Formula; Space group; System; Method; Remark; Result
CaF2; Fm-3m; Be migration by the interstitial mechanism, path: the lowest for long-range travel, charge +2; DFT (PBEsol); "a rival form or path lies close; not checked against measurements"; "migration volume ΔVm = ∂Em/∂P 0.2 Å3; biaxial strain sensitivity of the activation energy for migration, (001) plane, tension positive, signed minimum over orientations -25 meV/%; strain derivative of the migration barrier for biaxial strain in the (001) plane (tensile positive), maximum over orientations 10 meV/%; lowest (signed) strain coefficient of the migration energy among orientations, under uniaxial tension along [110] -32 meV/%; upper limit over orientations of the slope of hopping barrier versus tensile strain, uniaxial loading along [110] 37 meV/%"
Nb; Im-3m; He migration by the interstitial mechanism, path: the lowest for long-range travel; DFT (r2SCAN); "an unconfirmed saddle; the same calculation in PBEsol missed its lab check"; "migration volume ΔVm = ∂Em/∂P 0.3 Å3; biaxial strain sensitivity of the activation energy for migration, (110) plane, tension positive, signed minimum over orientations -3 meV/%; strain derivative of the migration barrier for biaxial strain in the (110) plane (tensile positive), maximum over orientations -1 meV/%; lowest (signed) strain coefficient of the migration energy among orientations, under uniaxial tension along [100] -1 meV/%; upper limit over orientations of the slope of hopping barrier versus tensile strain, uniaxial loading along [100] -1 meV/%"
zinc-blende GaAs; -; Br hopping between interstitial positions, path: the lowest for long-range travel, charge +1; DFT (r2SCAN); this method missed its lab check; "migration volume ΔVm = ∂Em/∂P 4.8 Å3; biaxial strain sensitivity of the activation energy for migration, (001) plane, tension positive, signed minimum over orientations -73 meV/%; strain derivative of the migration barrier for biaxial strain in the (001) plane (tensile positive), maximum over orientations 71 meV/%; lowest (signed) strain coefficient of the migration energy among orientations, under uniaxial tension along [110] -37 meV/%; upper limit over orientations of the slope of hopping barrier versus tensile strain, uniaxial loading along [110] 37 meV/%"
Cu2O; #224; Ni hopping between interstitial positions, path: the lowest for long-range travel, charge +1; DFT (r2SCAN); "a rival form or path lies close; a doubtful electronic state; not checked against measurements"; migration volume ΔVm = ∂Em/∂P -5.8 Å3
MgO; #225; Fe hopping between interstitial positions, path: the lowest for long-range travel, charge +2; DFT (r2SCAN); "a rival form or path lies close; not checked against measurements"; migration volume ΔVm = ∂Em/∂P 0.8 Å3
cubic Y2O3; -; migration of the Sc_Y–V_Y pair, path: the lowest for long-range travel, charge -3; hybrid DFT (HSE06); "a rival form or path lies close; not checked against measurements"; "migration volume ΔVm = ∂Em/∂P 10.7 Å3; biaxial strain sensitivity of the activation energy for migration, (001) plane, tension positive, signed minimum over orientations -195 meV/%; strain derivative of the migration barrier for biaxial strain in the (001) plane (tensile positive), maximum over orientations 10 meV/%; lowest (signed) strain coefficient of the migration energy among orientations, under uniaxial tension along [110] -107 meV/%; upper limit over orientations of the slope of hopping barrier versus tensile strain, uniaxial loading along [110] 47 meV/%"
α-quartz GeO2; P3121; Br migration by the interstitial mechanism, path: the lowest for long-range travel along one line, charge -1; hybrid DFT (HSE06); "a rival form or path lies close; not checked against measurements"; "migration volume ΔVm = ∂Em/∂P 9.3 Å3; ∂Em/∂ε_biax in the (001) plane, tensile strain positive -41 meV/%; lowest (signed) strain coefficient of the migration energy among orientations, under uniaxial tension along [100] -37 meV/%; upper limit over orientations of the slope of hopping barrier versus tensile strain, uniaxial loading along [100] -1 meV/%"
hexagonal La2O3; -; B hopping between interstitial positions, path: the lowest for long-range travel within one plane, charge -1; DFT (PBEsol); "a change of spin could lower the barrier; a rival form or path lies close; not checked against measurements"; migration volume ΔVm = ∂Em/∂P -14.1 Å3
Ag; Fm-3m; Ga migration by the vacancy mechanism, path: the lowest for long-range travel, on Ag's site, paired with a vacancy of Ag; DFT (PBEsol); this method missed its lab check; "migration volume ΔVm = ∂Em/∂P 2.3 Å3; biaxial strain sensitivity of the activation energy for migration, (111) plane, tension positive, signed minimum over orientations -25 meV/%; strain derivative of the migration barrier for biaxial strain in the (111) plane (tensile positive), maximum over orientations 0 meV/%; lowest (signed) strain coefficient of the migration energy among orientations, under uniaxial tension along [100] -48 meV/%; upper limit over orientations of the slope of hopping barrier versus tensile strain, uniaxial loading along [100] 20 meV/%"
fcc Ni; -; migration of the Si_Ni–V_Ni pair, path: the lowest for long-range travel; RPBE; "a rival form or path lies close; this method missed its lab check"; "migration volume ΔVm = ∂Em/∂P 1.9 Å3; biaxial strain sensitivity of the activation energy for migration, (111) plane, tension positive, signed minimum over orientations -38 meV/%; strain derivative of the migration barrier for biaxial strain in the (111) plane (tensile positive), maximum over orientations -12 meV/%; lowest (signed) strain coefficient of the migration energy among orientations, under uniaxial tension along [100] -68 meV/%; upper limit over orientations of the slope of hopping barrier versus tensile strain, uniaxial loading along [100] 25 meV/%"
zinc-blende AlAs; -; In hopping between interstitial positions, path: the lowest for long-range travel, charge +1; DFT (r2SCAN); "a rival form or path lies close; not checked against measurements"; "migration volume ΔVm = ∂Em/∂P -1.0 Å3; biaxial strain sensitivity of the activation energy for migration, (001) plane, tension positive, signed minimum over orientations -6 meV/%; strain derivative of the migration barrier for biaxial strain in the (001) plane (tensile positive), maximum over orientations 27 meV/%; lowest (signed) strain coefficient of the migration energy among orientations, under uniaxial tension along [110] -30 meV/%; upper limit over orientations of the slope of hopping barrier versus tensile strain, uniaxial loading along [110] 44 meV/%"
wurtzite BeO; #186; W hopping between interstitial positions, path: the lowest for long-range travel within one plane, charge +2; DFT (r2SCAN); "a rival form or path lies close; not checked against measurements"; migration volume ΔVm = ∂Em/∂P 2.7 Å3